Calculated properties

compound, space group, system, functional, remark, result
reaction Ru(cyclo[C(CHCH3)CHCHCHCH])(dmpd)* → Ru(dmpd)* + cyclo[C(CHCH3)CHCHCHCH]* on Ru(0001), -, "dmpd: 2,4-dimethylpentadienyl", harmonic transition-state theory on RPBE//rev-vdW-DF2, -, "log10 of the backward rate constant in s⁻¹ (300 °C, per site at unit coverages) 2.7"
amorphous ternary oxide containing indium and gallium in a mole ratio of 1 to 2, -, "Ga atom (bonded to 4 O; 1.89 Å from the defect) at an O vacancy (charge +2; the missing O was bonded to 3 Ga; nearest metals Ga at 1.9 Å, Ga at 2.1 Å, Ga at 2.4 Å, Ga at 3.1 Å and In at 3.3 Å)", r2SCAN, such values missed their lab check; a learned potential made the glass, quadrupole coupling C_Q of ⁷¹Ga -15.1 MHz; field-gradient asymmetry η 0.74
gaseous RuF6, -, name: ruthenium hexafluoride, G0W0@ωB97X-D3(BJ)//ωB97X-D3(BJ), not checked against measurements, "binding energy of occupied level 1 (counted from the highest, with levels of like energy grouped) 13.8 eV; binding energy of occupied level 2 (counted from the highest, with levels of like energy grouped) 14.8 eV; binding energy of occupied level 3 (counted from the highest, with levels of like energy grouped) 15.2 eV; binding energy of occupied level 4 (counted from the highest, with levels of like energy grouped) 15.6 eV; binding energy of occupied level 5 (counted from the highest, with levels of like energy grouped) 16.0 eV; binding energy of occupied level 6 (counted from the highest, with levels of like energy grouped) 16.7 eV"
free-standing slab model of the (011) surface of polar orthorhombic Pmn2_1 HfO2 containing 5 cation layers, -, "indexed on a 3.4 × 5.1 × 3.8 Å cell, at -3% biaxial strain, bare, faces named by its polarization as cut", r2SCAN+rVV10, "not checked against measurements; the film left that phase as it relaxed, and what it became depends on the search", mean bond length of O bound to 2 cations (at the polarization's positive face) 1.97 Å; mean Bader charge of O bound to 2 cations (at the polarization's positive face) -1.22 e; mean bond length of O bound to 3 cations (at the polarization's positive face) 2.10 Å; mean Bader charge of O bound to 3 cations (at the polarization's positive face) -1.32 e; mean bond length of O bound to 4 cations (at the polarization's positive face) 2.17 Å; mean Bader charge of O bound to 4 cations (at the polarization's positive face) -1.35 e
gas-phase dissociative ionization e⁻ + TiCpF2 → TiF2 + Cp⁺ + 2 e⁻, -, -, CCSD(T)//ωB97X-D3(BJ), not checked against measurements, thermochemical threshold energy at 0 K 12.78 eV
TaSi2, P6222, "N at a vacancy trap on the Si sublattice, N coordinated by 1 Si and 2 Ta", r2SCAN, -, vibrational energy ħω of N in the fixed host (lowest of three modes) 46 meV; vibrational energy ħω of N in the fixed host (middle of three modes) 64 meV; vibrational energy ħω of N in the fixed host (highest of three modes) 80 meV
an intermediate of the gas-phase ligand exchange TaI5 + BCl3 → TaClI4 + BCl2I, -, "singlet, with both the old and the new bonds", ωB97X-D3(BJ), -, Ta-I distance (bond that the reaction breaks) 2.83 Å; Ta-I Mayer bond order (bond that the reaction breaks) 0.74; B-Cl distance (bond that the reaction breaks) 1.92 Å; B-Cl Mayer bond order (bond that the reaction breaks) 0.84; Ta-Cl distance (bond that the reaction forms) 2.60 Å; Ta-Cl Mayer bond order (bond that the reaction forms) 0.53
hydroxylated (0001) surface of α-Al2O3 with OH coverages of 5.1 nm⁻² (terminal) and 5.1 nm⁻² (bridging), -, "Cl atom (bonded to Al of the surface) of reacted BCl3 (split into BCl2 (on O) and Cl (on Al)), areal coverage of 0.73 per square nanometer", r2SCAN+rVV10, other products may be lower, bond length Cl-Al (to the surface) 2.11 Å; height above the adsorbate-free surface's top heavy atom 0.4 Å